Computed values

r2SCAN+rVV10 run on β-Si3N4(0001) surface with 6.0 NH2 and 6.0 NH groups per nm², Cl atom (in a molecule with no bond to the surface; bonded to Cl; accepting an H bond from N) of intact adsorbed Cl2, coverage 0.67 per nm² finished: r(Cl-Cl) = 2.20 Å, H-to-acceptor distance in the hydrogen bond received from nitrogen = 2.42 Å, height above the topmost non-hydrogen atom of the adsorbate-free surface = 1.2 Å
r2SCAN+rVV10 run on h-BN-like bulk AlN (layers kept flat) with 18.8% of the cations replaced by Mg and 6.25% of the N atoms removed for charge compensation, stress-free, one quasi-random Al39Mg9N45 cell (remark: not checked against measurements) finished: lattice constant a = 3.353 Å, lattice constant c = 4.167 Å
hybrid DFT (HSE06) run on sapphire (aluminium oxide), Cl-O pair (Cl_O–O_i), charge 0, spin 1/2, about C1 symmetry, nucleus: O with 3 Al at 1.84 to 1.95 Å and 1 O at 1.86 Å, part of the defect and with the most spin (remark: this charge is never the stable one) finished: smallest-magnitude principal value of the ¹⁷O hyperfine tensor = 20.7 MHz, ¹⁷O principal hyperfine coupling constant (middle by magnitude) = 21.2 MHz, ¹⁷O A-tensor eigenvalue of largest magnitude = -236 MHz, A_iso^core(¹⁷O) = 72.4 MHz
r2SCAN ΔSCF on r2SCAN+rVV10 geometries run on α-cristobalite SiO2(101) with 4.9 single silanols per nm², C atom (in C13H17O4Zr; bonded to 3 H and O) of the adsorbed product of the step O-Zr(MeCp)2(OMe)* + O3 → O-Zr(MeCp)(OMe)(MeCpO3)* (earlier: Zr(MeCp)2Me(OMe) binds at O-H and loses Me as CH4), coverage 0.61 per nm² (remark: not checked against measurements; the product may have lower forms) finished: core-level C 1s binding-energy shift (relative to C bonded to 3 H and O in gaseous Zr(MeCp)2Me(OMe)) = 0.66 eV, initial-state part of the C 1s shift (relative to C bonded to 3 H and O in gaseous Zr(MeCp)2Me(OMe)) = 1.25 eV, final-state (screening) part of the C 1s shift (relative to C bonded to 3 H and O in gaseous Zr(MeCp)2Me(OMe)) = -0.59 eV
r2SCAN+rVV10//rev-vdW-DF2 run on Ni(CH3NC(CH3)NCH2)(Me-amd) adsorbed on Al-terminated NiAl(100), Me-amd: N,N'-dimethylacetamidinate (remark: the same calculation in rev-vdW-DF2 missed its lab check; some starts fell apart, so it may be short-lived) finished: formation energy referenced to solid Ni and gas-phase CH4, NH3 and H2 = 5.03 eV
ωB97M-V//ωB97X-D3(BJ) run on the gas-phase ion-pair formation e⁻ + HfBr(NMe2)2 → HfBr(NMe2)⁻ + NMe2⁺ (rearranged) + e⁻ (remark: not checked against measurements) finished: 0 K thermochemical limit for the reaction = 8.94 eV
optB88-vdW//rev-vdW-DF2 run on reaction Ir(C2H4)2(Cp)* → Ir(C2H4)2* + (Cp)* on Ir(211) (remark: this method puts whole depositions too far uphill; an adsorbate's ring lies on the surface, and has nearly left its metal) finished: reaction energy with each species adsorbed separately = -0.80 eV
PBEsol (partly with r2SCAN force constants) + T-matrix and Boltzmann transport run on alpha-beryllia, O-site As (As_O), neutral, 1 unpaired electron, 1e20 defects/cm³ (remark: the same calculation in r2SCAN missed its lab check; leaves out scattering by the defect's spin or reorientation; from a small supercell, whose images affect the defect strongly; rough, as an atom is too loosely held to be harmonic) finished: mode-averaged phonon-defect scattering rate at ν = 3 THz = 46 ns⁻¹, mode-averaged phonon-defect scattering rate at ν = 4 THz = 100 ns⁻¹, mode-averaged phonon-defect scattering rate at ν = 6 THz = 260 ns⁻¹, mode-averaged phonon-defect scattering rate at ν = 8 THz = 140 ns⁻¹, mode-averaged phonon-defect scattering rate at ν = 12 THz = 160 ns⁻¹, mode-averaged phonon-defect scattering rate at ν = 16 THz = 180 ns⁻¹
harmonic transition-state theory on r2SCAN+rVV10//rev-vdW-DF2 run on CH3CHCHC* → CH3CCHC* + H* on Rh(100) (remark: the same calculation in rev-vdW-DF2 missed its lab check on barriers) finished: 200 °C forward rate constant, log10(k/s⁻¹) = 6.3, 300 °C forward rate constant, log10(k/s⁻¹) = 7.5, 400 °C forward rate constant, log10(k/s⁻¹) = 8.3, common logarithm of the rate constant of the back reaction in s⁻¹ per site, at 300 °C and unit coverages = 6.3
r2SCAN on HSE06 geometries run on ordered Hf0.5Zr0.5O2 in Pc, no. 7, F-F pair (F_O–F_O), polar orthorhombic phase, Hf and Zr in alternate (001) planes, charge -1, spin 1/2, on the O site with 1 Hf and 2 Zr at a mean 2.11 Å and the O site with 1 Hf and 2 Zr at a mean 2.11 Å, about C1 symmetry, nucleus: F with 1 Hf at 2.11 Å and 2 Zr at 2.14 to 2.32 Å, part of the defect, 2.32 Å from the atom with the most spin (remark: this charge is never the stable one) finished: Voronoi atomic spin population ρ = 0.046 electrons
DD-RSH-CAM run on ordered Ga0.125Al0.875N in Cm, no. 8, Al-site C (C_Al), an ordered alloy, on the 4b site with 4 N neighbours at a mean 1.89 Å (remark: this method missed its lab check) finished: transition level ε(3-/-) measured from the VBM = 5.51 eV, transition level ε(3-/-) measured down from the CBM = 0.48 eV
DFT (r2SCAN) run on InGaZnO4 (R3m) with La on 6.25% of the In sites (7.7×10²⁰ cm⁻³), crystal with Ga and Zn in separate layers, periodic array of neutral dopants, at the undoped r2SCAN lattice, no spin-orbit coupling (remark: the same calculation in HSE06 missed its lab check) finished: calculated shift in bandgap energy from the undoped to the doped crystal (host-like band edges) = 0.087 eV
hybrid DFT (HSE06) run on C in Fd-3m, Ni on C's site, charge +1, spin 1/2, about C2v symmetry, nucleus: Ni with 4 C at 1.75 to 1.78 Å, part of the defect and with the most spin (remark: transition-metal guests' couplings missed their lab check; the orbital term is left out, and may be large) finished: dipolar hyperfine parameter T for ⁶¹Ni (A_∥ = A_iso + 2T) = -46.3 MHz
HSE06 on r2SCAN geometries run on a-InGaZnO (In:Ga:Zn = 3:1:2), Zn atom (bonded to 4 O; 4.00 Å from the defect) at an O vacancy holding one H (charge -1; as H on metal; the missing O was bonded to 1 In, 1 Ga and 2 Zn; nearest metals Ga at 2.0 Å, Zn at 2.1 Å, Zn at 2.1 Å, In at 2.5 Å and Ga at 3.3 Å) (remark: such values missed their lab check; a learned potential made the glass; it may ionize in a larger cell; metals trap two of the electrons, and in HSE06 such forms are almost never as stable as charge +1) finished: ⁶⁷Zn NMR quadrupolar coupling parameter C_Q = 22.3 MHz
r2SCAN+rVV10 run on a shorted capacitor of polar (Pca21) ZrO2 (001) between Mo(110) electrodes, 8 cation planes thick, bcc Mo strained to fit the film, abrupt single-domain model, polarization counted from cubic fluorite, with 1/2 O removed and 1/2 F added for each outermost cation at its top interface, polarized toward the top interface, at the interface that the polarization points toward (remark: not checked against measurements) finished: distance between the film's outermost cation plane and the first electrode plane = 2.57 Å, electrode rumpling (first atomic layer) = 0.32 Å, Q_Bader/A of the electrode's nearer half = -1.18 e/nm², mean F Bader charge (outermost F sites of the film) = -0.82 e, mean O Bader charge (outermost O sites of the film) = -1.27 e, maximum vertical offset Δz of the film's F from its outermost cations (positive toward the electrode) = 0.48 Å
HSE06-D3(BJ)//r2SCAN+rVV10 run on Si(110), with one F on each top Si atom, etch step (*Si)SiF3 + Br(g) → *Si• + SiBrF3(g) (Br• breaking the last Si-Si back bond; once the site has reacted with 2 F2), 1.25 nm² cell (remark: this method missed its lab check on barriers; a lower path may exist; semilocal DFT tends to lower or remove radicals' barriers) finished: forward activation barrier starting from the adsorbed reactant = 0.71 eV, transition-state energy relative to the adsorbed products = 3.58 eV, overall energy barrier, desorption included (largest energy rise from any state to any later state) = 0.71 eV
hybrid DFT (HSE06) run on rutile titania in P4_2/mnm, no. 136, Ti-site Rh (Rh_Ti), charge +2, spin 3/2, about C2 symmetry, nucleus: O with 1 Rh at 1.97 Å and 2 Ti at 1.97 to 1.98 Å, 1.97 Å from the atom with the most spin, mean of 2 alike (remark: the ground state is unsure) finished: smallest-magnitude principal value of the ¹⁷O hyperfine tensor = 0.03 MHz, ¹⁷O principal hyperfine coupling constant (middle by magnitude) = 2.25 MHz, ¹⁷O A-tensor eigenvalue of largest magnitude = -3.39 MHz, A_iso^core(¹⁷O) = 0.93 MHz
HSE06 on r2SCAN+rVV10 geometries run on ZrO2 + 6.25 at.% Y + 6.25 at.% V (cation basis), orthorhombic Pbca, antipolar, stress-free, one quasi-random Zr28Y2V2O64 cell (remark: not checked against measurements) finished: calculated electronic band gap (counting any defect levels) = 3.19 eV
hybrid DFT (HSE06) run on 3C-silicon carbide, Si-site Ag (Ag_Si), net spin 3 μB at charge 0 and 2 μB at charge -1 (remark: the spin is unsure) finished: ΔQ (0/-1) = 0.71 amu^½ Å, maximum displacement of any atom between the q = 0 and q = -1 geometries = 0.04 Å
r2SCAN-D4/SMD//B3LYP-D4 run on reaction HF + SiH2(OH)2 → SiHF(OH)2 + H2 in aqueous solution, undissociated molecules at 1 mol/L in pure water, no explicit solvent (remark: checked against only a few measurements; the continuum hydrates HF too weakly) finished: Gibbs free energy change for the reaction at 25 °C = -134.5 kJ/mol
ωB97M-V/C-PCM//B3LYP-D4 run on aqueous H3PO4 cleavage of the Si-O bond of Si(CH3)2-O in the ring cluster Si(CH3)2O(SiH2O) (model of a low-k organosilicate dielectric), 3 further explicit waters, etchant at 1 mol/L, associative path (remark: this method missed its lab check) finished: effective activation Gibbs energy at 25 °C (maximum rise above the lowest preceding minimum, reactants included) = 56.2 kJ/mol, base-10 logarithm of the per-bond Eyring rate in s⁻¹ at 25 °C and an etchant concentration of 1 mol L⁻¹ = 2.9
hybrid DFT (HSE06) run on C-type yttrium(III) oxide, F-Ge pair (F_O–Ge_Y), charge -1, spin 1/2, on the Y site with 6 O at a mean 2.28 Å, about C1 symmetry, nucleus: F with 3 Y at 2.20 to 2.38 Å, part of the defect, 2.93 Å from the atom with the most spin (remark: in a test radical the isotropic part was over 25% off the all-electron value) finished: principal value of A(¹⁹F) with the smallest magnitude = -21.3 MHz, intermediate-magnitude principal value of the ¹⁹F hyperfine tensor = -27.2 MHz, ¹⁹F principal hyperfine coupling constant (largest in magnitude) = -36.2 MHz, A_FC^core(¹⁹F) = 1.77 MHz
RPBE on rescaled r2SCAN geometries run on CoSi2 in Fm-3m, cleavage through a sheet of Nb on Co sites in the (111) plane, fluorite-type structure, 2.05 Nb per nm² or 1 per 4 primitive cells of the plane, neutral cell, cut between atomic planes 1.53 Å apart, with Si outermost on both sides (remark: not checked against measurements) finished: change in relaxed ideal work of fracture per Nb atom (energy at the new surface minus that in the bulk, negative if embrittling) = -1.00 eV, relative shift of the relaxed separation work from the pure-crystal value = -12.1 %, relaxed W_sep (total for the two surfaces) = 2.31 J m⁻²
LAK on r2SCAN geometries run on a-InGaZnO (In:Ga:Zn = 1:3:2), O atom (bonded to 2 Ga and 2 Zn; 3.99 Å from the defect) at interstitial H (charge +1; as a hydroxyl; nearest metals Zn at 2.3 Å, Ga at 2.3 Å, Zn at 2.8 Å, Ga at 2.9 Å and Ga at 3.0 Å) (remark: such values missed their lab check; a learned potential made the glass; includes a lasting rearrangement of the glass; the sign means little, as η is near 1) finished: oxygen-17 quadrupolar coupling C_Q = 3.11 MHz
HSE06-D3(BJ)//r2SCAN+rVV10 run on diamond(110):H, reaction Cl(g) + H* → HCl(g) (abstraction by a radical) at a surface C atom, 1.07 nm² cell (remark: not checked against measurements; its electronic state is in doubt; the surface has already gained unpaired spins) finished: ΔE_ads before reaction (negative if bound) = -0.81 eV
hybrid DFT (HSE06) run on monoclinic hafnium dioxide in P2_1/c, no. 14, La-Ta pair (La_Hf–Ta_Hf), in its lowest form at each charge (remark: not checked against measurements) finished: algebraically smallest eigenvalue of P_ij, the elastic dipole tensor, in the 0 charge state (positive if the crystal expands) = 8.8 eV, median of the three elastic dipole tensor eigenvalues for the defect with charge 0 (positive when the crystal tends to expand) = 15.2 eV, maximum eigenvalue of the elastic dipole tensor P_ij for q = 0 (positive = expansive) = 18.9 eV
RPBE//rev-vdW-DF2 run on NbI5* → NbI4* + I* step on Si-terminated NbSi2(10-12) at a N(CH3)2 precoverage of 3.3 nm⁻², 1.53 nm² cell (remark: the barrier may be too high, as the path starts above the reactants' lowest state; the saddle has no imaginary mode on a rigid slab; the surface itself rearranges; the layer rearranges into a higher form than its reference, and a lower one may exist; the search may have missed a lower arrangement of the layer) finished: E_a,app (from the gas-phase reactant) = 1.61 eV, transition-state energy relative to that on the clean surface, both referenced to the gas phase = 2.86 eV
RPBE//rev-vdW-DF2 run on the reaction CH2CH* → C2H2* + H* on Si-terminated HfSi(210) (axes b < c < a) (remark: not checked against measurements) finished: reaction energy with each species adsorbed separately = 0.44 eV
ωB97X-D3(BJ) run on reactant complex (RC) of the protolysis TaClF4(g) + HCl(g) → TaCl2F3(g) + HF(g), singlet finished: r_H–F (bond formed during the reaction) = 2.51 Å, H-F Mayer bond order (bond formed by the reaction) = 0.00
B3LYP-D4/C-PCM run on transition state 2 for aqueous-phase rupture of the Zr–O bond by HF plus H3O⁺ in a Zr(OH)3-OZr(OH)3 cluster representing ZrO2, 3 further explicit waters, etchant at 1 mol/L, its parts already together, a path on which the metal first binds the new group; at this point: 2 H transfers finished: Zr–O_LG distance (LG: leaving group) = 1.988 Å, unsigned wavenumber of the imaginary mode = 462 cm-1
BEEF-vdW on rescaled rev-vdW-DF2 geometries run on N-terminated (10-11) surface of epsilon-phase TaN containing one Ni-on-Ta point defect at a depth of 3.7 Å (remark: the same calculation in rev-vdW-DF2 missed its lab check on pure metals) finished: substitutional incorporation energy of Ni from its ferromagnetic elemental solid, with the displaced Ta placed in solid Ta = 3.93 eV
r2SCAN+rVV10 run on bare NiSi(010), in the setting Pnma, whose b is the shortest axis, surface Si atom (bonded to 4 Ni and Si, and to W of the adsorbate; level with the adsorbate-free surface's top heavy atom) beside reacted WCl5 (split into Cl4W (on Ni and Si) and Cl (on Si)), coverage 0.89 per nm² (remark: the thin slab distorts; the surface is metastable, as it has a lower form; other products may be lower) finished: shortest Si–Ni bond = 2.34 Å, Si-Ni bond length (max) = 2.61 Å, r(Si-Si) = 2.46 Å, distance from surface Si to the bonded W atom of the adsorbate = 2.40 Å